TaCr2S6 in C2/m | HSE06 | density of states within about 0.4 eV of the Fermi level 0.262 states/eV per atom | spin polarisation near the Fermi level 54.18 % | largest spin moment on one atom 2.881 μB
ordered TiS1.25Te0.75 in P3m1, +2.4% uniaxial strain along [11-20] | HSE06+D3(BJ) | density of states within about 0.4 eV of the Fermi level 0.310 states/eV per atom | energy relative to the unstrained cell 3.417 meV/atom | uniaxial stress, positive in tension 2.545 GPa
NbWRu6Si4 in I4/mmm, +0.5% uniaxial strain along [001] | r2SCAN | density of states within about 0.4 eV of the Fermi level 0.473 states/eV per atom | energy relative to the unstrained cell 0.338 meV/atom | uniaxial stress, positive in tension 1.503 GPa
Ag2PbSTe2 in Cmc21, on the lattice of Ag2GeSTe2 | LDA | density of states within about 0.4 eV of the Fermi level 0.499 states/eV per atom
ordered Ba3In0.5Ga0.5O5 in I-42m | WC | density of states within about 0.4 eV of the Fermi level 1.031 states/eV per atom
Ti3Ta3C2N4 in P3m1 | LDA (VWN) | density of states within about 0.4 eV of the Fermi level 0.375 states/eV per atom
MoO4Pt in I41md | PBEsol | density of states within about 0.4 eV of the Fermi level 0.581 states/eV per atom | shear modulus (Hill average) 60.69 GPa | Young's modulus (Hill average) 167.1 GPa | elastic constant C11 365.5 GPa | elastic constant C12 56.33 GPa | elastic constant C13 200.8 GPa
CoCN2 (cobalt carbodiimide) in P63/mmc | PBEsol+SOC | density of states within about 0.4 eV of the Fermi level 0.464 states/eV per atom
Ta3V2 in Fmmm | LDA | density of states within about 0.4 eV of the Fermi level 1.504 states/eV per atom
Sc3Ru2Tl in P4/mmm | LDA | density of states within about 0.4 eV of the Fermi level 0.450 states/eV per atom
ordered HfBr2.5Cl0.5 in Amm2 | LDA | density of states within about 0.4 eV of the Fermi level 0.519 states/eV per atom
AgGa3Sr in Fmm2 | r²SCAN+D4 | density of states within about 0.4 eV of the Fermi level 0.334 states/eV per atom
Al9Ti2W in Fmmm | LDA | density of states within about 0.4 eV of the Fermi level 0.303 states/eV per atom
CaMg2Zn3 in P4/mmm | r2SCAN | density of states within about 0.4 eV of the Fermi level 0.359 states/eV per atom
GePRu2Sr in I4mm | PBEsol | density of states within about 0.4 eV of the Fermi level 0.455 states/eV per atom
Ag3O2 in R-3m | PBEsol | density of states within about 0.4 eV of the Fermi level 0.535 states/eV per atom | highest zone-centre vibration of the computed cell 561.3 cm⁻¹